Computed values

Task: estimate the PBEsol on HSE06 geometries result for a C dangling bond (backed by three Si, a C adatom on the hollow site) (charge -1; 0.4 Å into the amorphous SiO2 from the interface at the Si face (0001) of 4H-SiC; nearest its centre are C at 0.0 Å, Si at 1.9 Å and Si at 1.9 Å) in a stack of model 4 of the polar SiO2/4H-SiC interfaces (remark: atoms' shifts narrowly missed their lab check; one small model of the interface).
Answer: initial-state C 1s binding energy shift due to the defect, for a single atom 0.0 Å from the defect centre -1.42 eV, defect-induced Si 2p XPS binding energy shift in the initial-state approximation, averaged over the 2 atoms forming the lower-valued of 2 sets located 1.9 Å from the center of the defect -0.89 eV, initial-state Si 2p core-level shift (CLS) in binding energy due to the defect for a single atom at 1.9 Å from its centre (higher in value of 2 inequivalent sites there) -0.84 eV, mean initial-state C 1s core-level shift (CLS) in binding energy due to the defect for 3 atoms at 2.7 Å from its centre -0.63 eV, mean initial-state O 1s core-level shift (CLS) in binding energy due to the defect for 2 atoms at 3.3 Å from its centre -0.55 eV and initial-state Si 2p binding energy shift due to the defect, for a single atom 3.6 Å from the defect centre -0.48 eV